First-principles data

PtRb2As2 (Cmcm) | r2SCAN+SOC (remark: The undoped crystal's own electrons and holes change the coefficient by 10 μV/K or more up to 10¹⁹ per cm³ at 600 K and up to 10²⁰ at 900 K, and the second set's often at heavier doping and lower temperature too. Those values, of which some even have their sign reversed, hang on the gap, and on giving electrons and holes the same relaxation time. r2SCAN usually makes a gap too narrow. HSE06 gives these bands a gap of 1.15 eV) | intrinsic charge-carrier density (ni, 300 K) 1.9e+15 per cm³ | intrinsic charge-carrier density (ni, 600 K) 1.4e+18 per cm³ | intrinsic charge-carrier density (ni, 900 K) 1.5e+19 per cm³
CoZrP (Pnma) | r2SCAN+SOC (remark: The undoped crystal's own electrons and holes change the coefficient by 10 μV/K or more up to 10²¹ per cm³ at 300 K, up to 10²¹ at 600 K and up to 10²¹ at 900 K, and the second set's often at heavier doping and lower temperature too. Those values, of which some even have their sign reversed, hang on the overlap, and on giving electrons and holes the same relaxation time. r2SCAN can close a real gap. HSE06 gives these bands no gap) | intrinsic charge-carrier density (ni, 300 K) 1.9e+20 per cm³ | intrinsic charge-carrier density (ni, 600 K) 4.1e+20 per cm³ | intrinsic charge-carrier density (ni, 900 K) 7.5e+20 per cm³
BeCu2SiTe4 (I-42m) | r2SCAN+SOC (remark: The undoped crystal's own electrons and holes change the coefficient by 10 μV/K or more up to 10¹⁸ per cm³ at 300 K, up to 10¹⁹ at 600 K and up to 10²⁰ at 900 K, and the second set's often at heavier doping and lower temperature too. Those values, of which some even have their sign reversed, hang on the gap, and on giving electrons and holes the same relaxation time. r2SCAN usually makes a gap too narrow. HSE06 gives these bands a gap of 0.64 eV) | intrinsic charge-carrier density (ni, 300 K) 2.1e+17 per cm³ | intrinsic charge-carrier density (ni, 600 K) 3.9e+18 per cm³ | intrinsic charge-carrier density (ni, 900 K) 1.6e+19 per cm³
Bi3CaO6 (R-3) | r2SCAN+SOC (remark: The undoped crystal's own electrons and holes change the coefficient by 10 μV/K or more up to 10²¹ per cm³ at 300 K, up to 10²¹ at 600 K and up to 10²¹ at 900 K, and the second set's often at heavier doping and lower temperature too. Those values hang on the overlap, and on giving electrons and holes the same relaxation time. r2SCAN can close a real gap. HSE06 gives these bands no gap) | intrinsic charge-carrier density (ni, 300 K) 2e+21 per cm³ | intrinsic charge-carrier density (ni, 600 K) 2e+21 per cm³ | intrinsic charge-carrier density (ni, 900 K) 2.1e+21 per cm³
CdSnSbAs (I212121) | r2SCAN+SOC (remark: The undoped crystal's own electrons and holes change the coefficient by 10 μV/K or more up to 10¹⁹ per cm³ at 300 K, up to 10¹⁹ at 600 K and up to 10²⁰ at 900 K, and the second set's often at heavier doping and lower temperature too. Those values, of which some even have their sign reversed, hang on the gap, and on giving electrons and holes the same relaxation time. r2SCAN usually makes a gap too narrow. HSE06 gives these bands a gap of 0.01 eV) | intrinsic charge-carrier density (ni, 300 K) 1.1e+18 per cm³ | intrinsic charge-carrier density (ni, 600 K) 4.4e+18 per cm³ | intrinsic charge-carrier density (ni, 900 K) 1.3e+19 per cm³
NaSb (P2_1/c) | HSE06+SOC | intrinsic charge-carrier density (ni, 600 K) 1.6e+16 per cm³ | intrinsic charge-carrier density (ni, 900 K) 6.4e+17 per cm³
CdLaCsTe3 (Cmcm) | r2SCAN+SOC | intrinsic charge-carrier density (ni, 900 K) 8.3e+14 per cm³
PrBi2O4Cl (P4/mmm) | r2SCAN+SOC | intrinsic charge-carrier density (ni, 900 K) 6.8e+15 per cm³
Mg2CaSbAs (P3m1) | HSE06+SOC | intrinsic charge-carrier density (ni, 900 K) 1.8e+16 per cm³
Zn2YbAs2 (P-3m1) | r2SCAN+SOC (remark: The undoped crystal's own electrons and holes change the coefficient by 10 μV/K or more up to 10²¹ per cm³ at 300 K, up to 10²¹ at 600 K and up to 10²¹ at 900 K, and the second set's often at heavier doping and lower temperature too. Those values, of which some even have their sign reversed, hang on the overlap, and on giving electrons and holes the same relaxation time. r2SCAN can close a real gap. HSE06 gives these bands a gap of 0.55 eV; The holes are so heavy that they may hop rather than move in bands, which the calculation assumes) | intrinsic charge-carrier density (ni, 300 K) 4.7e+20 per cm³ | intrinsic charge-carrier density (ni, 600 K) 8.7e+20 per cm³ | intrinsic charge-carrier density (ni, 900 K) 1.4e+21 per cm³
half-Heusler BiAuCa | HSE06+SOC | intrinsic charge-carrier density (ni, 300 K) 1.9e+20 per cm³ | intrinsic charge-carrier density (ni, 600 K) 2e+20 per cm³ | intrinsic charge-carrier density (ni, 900 K) 2.2e+20 per cm³
alpha-FeP4 | r2SCAN+SOC (remark: The undoped crystal's own electrons and holes change the coefficient by 10 μV/K or more up to 10¹⁸ per cm³ at 900 K, and the second set's often at heavier doping and lower temperature too. Those values hang on the gap, and on giving electrons and holes the same relaxation time. r2SCAN usually makes a gap too narrow) | intrinsic charge-carrier density (ni, 600 K) 2.1e+15 per cm³ | intrinsic charge-carrier density (ni, 900 K) 2.9e+17 per cm³
ordered W0.75Mo0.25Se2 (P-6m2) | r2SCAN+SOC (remark: The undoped crystal's own electrons and holes change the coefficient by 10 μV/K or more up to 10¹⁸ per cm³ at 900 K, and the second set's often at heavier doping and lower temperature too. Those values hang on the gap, and on giving electrons and holes the same relaxation time. r2SCAN usually makes a gap too narrow. HSE06 gives these bands a gap of 1.31 eV) | intrinsic charge-carrier density (ni, 600 K) 8.5e+15 per cm³ | intrinsic charge-carrier density (ni, 900 K) 4.2e+17 per cm³
GaInCuAgTe4 (I-4) | HSE06+SOC | intrinsic charge-carrier density (ni, 600 K) 1.3e+15 per cm³ | intrinsic charge-carrier density (ni, 900 K) 5.5e+16 per cm³
Be2Ge2AsP3 (C2) | HSE06+SOC | intrinsic charge-carrier density (ni, 900 K) 7.8e+15 per cm³
AuSbO3 (C2/m) | r2SCAN+SOC (remark: The undoped crystal's own electrons and holes change the coefficient by 10 μV/K or more up to 10²⁰ per cm³ at 300 K, up to 10²⁰ at 600 K and up to 10²¹ at 900 K, and the second set's often at heavier doping and lower temperature too. Those values, of which some even have their sign reversed, hang on the overlap, and on giving electrons and holes the same relaxation time. r2SCAN can close a real gap. HSE06 gives these bands a gap of 0.44 eV) | intrinsic charge-carrier density (ni, 300 K) 3.7e+19 per cm³ | intrinsic charge-carrier density (ni, 600 K) 8.7e+19 per cm³ | intrinsic charge-carrier density (ni, 900 K) 1.4e+20 per cm³
orthorhombic Ca2Si (Pnma) | HSE06+SOC | intrinsic charge-carrier density (ni, 600 K) 3.3e+16 per cm³ | intrinsic charge-carrier density (ni, 900 K) 7.8e+17 per cm³
AlInAg2O4 (P-3m1) | r2SCAN+SOC (remark: The undoped crystal's own electrons and holes change the coefficient by 10 μV/K or more up to 10¹⁸ per cm³ at 900 K, and the second set's often at heavier doping and lower temperature too. Those values hang on the gap, and on giving electrons and holes the same relaxation time. r2SCAN usually makes a gap too narrow. HSE06 gives these bands a gap of 2.03 eV) | intrinsic charge-carrier density (ni, 900 K) 2.2e+17 per cm³
AuAg2AsS4 (I-4) | HSE06+SOC | intrinsic charge-carrier density (ni, 600 K) 6.9e+15 per cm³ | intrinsic charge-carrier density (ni, 900 K) 2.6e+17 per cm³
AsTe (P-3m1) | r2SCAN+SOC (remark: The undoped crystal's own electrons and holes change the coefficient by 10 μV/K or more up to 10¹⁹ per cm³ at 300 K, up to 10²⁰ at 600 K and up to 10²⁰ at 900 K, and the second set's often at heavier doping and lower temperature too. Those values, of which some even have their sign reversed, hang on the overlap, and on giving electrons and holes the same relaxation time. r2SCAN can close a real gap. HSE06 gives these bands no gap) | intrinsic charge-carrier density (ni, 300 K) 2e+19 per cm³ | intrinsic charge-carrier density (ni, 600 K) 6.1e+19 per cm³ | intrinsic charge-carrier density (ni, 900 K) 1.2e+20 per cm³
PbCdK2 (Cmcm) | HSE06+SOC | intrinsic charge-carrier density (ni, 300 K) 4.5e+16 per cm³ | intrinsic charge-carrier density (ni, 600 K) 4.7e+18 per cm³ | intrinsic charge-carrier density (ni, 900 K) 2.9e+19 per cm³
ordered AuTe0.5S0.5 (Cm) | r2SCAN+SOC (remark: The undoped crystal's own electrons and holes change the coefficient by 10 μV/K or more up to 10²⁰ per cm³ at 300 K, up to 10²¹ at 600 K and up to 10²¹ at 900 K, and the second set's often at heavier doping and lower temperature too. Those values, of which some even have their sign reversed, hang on the overlap, and on giving electrons and holes the same relaxation time. r2SCAN can close a real gap. HSE06 gives these bands no gap) | intrinsic charge-carrier density (ni, 300 K) 1.4e+20 per cm³ | intrinsic charge-carrier density (ni, 600 K) 1.8e+20 per cm³ | intrinsic charge-carrier density (ni, 900 K) 2.3e+20 per cm³
YPtSb (F-43m) | r2SCAN+SOC (remark: The undoped crystal's own electrons and holes change the coefficient by 10 μV/K or more up to 10¹⁸ per cm³ at 600 K and up to 10¹⁹ at 900 K, and the second set's often at heavier doping and lower temperature too. Those values hang on the gap, and on giving electrons and holes the same relaxation time. HSE06 gives these bands a gap of 0.58 eV) | intrinsic charge-carrier density (ni, 300 K) 8.8e+15 per cm³ | intrinsic charge-carrier density (ni, 600 K) 7.2e+17 per cm³ | intrinsic charge-carrier density (ni, 900 K) 6e+18 per cm³
mixed-valence perovskite AuCsBr3 | HSE06+SOC | intrinsic charge-carrier density (ni, 600 K) 6.9e+16 per cm³ | intrinsic charge-carrier density (ni, 900 K) 1.3e+18 per cm³